Computed values

An O atom (bonded to 2 In and 1 Ga; 2.70 Å from the defect) at an O vacancy holding two H (charge 0; as two H on metals; the missing O was bonded to 2 Ga and 2 Zn; nearest metals Ga at 1.8 Å, Zn at 2.1 Å, Ga at 2.7 Å, Zn at 2.7 Å and Zn at 3.6 Å) in low-density amorphous InGaZnO$_4$ (5.24 g/cm³) was studied in r2SCAN (remark: such values missed their lab check; a learned potential made the glass; includes a lasting rearrangement of the glass), where its quadrupole coupling C_Q of ¹⁷O equals 4.49 MHz and its field-gradient asymmetry η equals 0.59. Within r2SCAN, an O atom (bonded to 1 In and 3 Zn at 1.98 to 2.14 Å) in amorphous oxide of In and Zn in the atomic ratio 1:1 (defect-free quenched configuration #2) (remark: such values missed their lab check; a learned potential made the glass) is found to have a quadrupole coupling C_Q of ¹⁷O of -2.14 MHz and a field-gradient asymmetry η of 0.71. Within BEEF-vdW on rescaled rev-vdW-DF2 geometries, outward diffusion of N at the Al/Sc-terminated Al3Sc(111) surface (the most weakly bound atom of an adsorbed layer of 4.6 N atoms/nm² (4 per cell), with the others left on the surface, from its most stable site up to 2.15 Å deep to that on the surface) (remark: not checked against measurements) is found to have an overall barrier (without zero-point energy) of 0.70 eV. Phenylphosphonic acid adsorbed on clean Cu(111) (in-plane cell area 0.88 nm²) was studied in r2SCAN+rVV10, where its molecular adsorption energy (negative if bound) equals -1.43 eV. Within r2SCAN, a Zn atom (bonded to 4 O; 3.99 Å from the defect) (the lower in coupling of 2 such) at an O vacancy holding one H (charge -1; as H on metal; the missing O was bonded to 1 In and 3 Zn; nearest metals Zn at 1.5 Å, Zn at 1.7 Å, Zn at 1.8 Å, Zn at 2.6 Å and Zn at 2.9 Å) in amorphous oxide of In and Zn in the atomic ratio 1:3 (remark: such values missed their lab check; a learned potential made the glass; metals trap two of the electrons, and in HSE06 such forms are almost never as stable as charge +1) is found to have a quadrupole coupling C_Q of ⁶⁷Zn of -20.6 MHz and a field-gradient asymmetry η of 0.87. Within B2GP-PLYP-D3(BJ)//ωB97X-D3(BJ), the gas-phase dissociative ionization e⁻ + TaCl5(py) → TaCl4(py)⁺ + Cl + 2 e⁻ (py: pyridine) (remark: not checked against measurements) is found to have a thermochemical threshold energy at 0 K of 10.14 eV. gaseous RuI2(CO)3 (name: tricarbonyldiiodoruthenium) was studied in ωB97X-D3(BJ), where its Hirshfeld charge on the Ru atom equals 0.28 e, its Hirshfeld charge on each I atom equals -0.21 e, its least positive Hirshfeld charge on one carbonyl ligand equals 0.01 e and its most positive Hirshfeld charge on one carbonyl ligand equals 0.07 e. the dipolar dissociation (DD) channel e⁻ + MoHF$_3$ → F⁻ + [MoHF$_2$]⁺ + e⁻ (gas phase) was studied in CCSD(T)//ωB97X-D3(BJ) (remark: not checked against measurements), where its thermochemical threshold energy at 0 K equals 10.83 eV.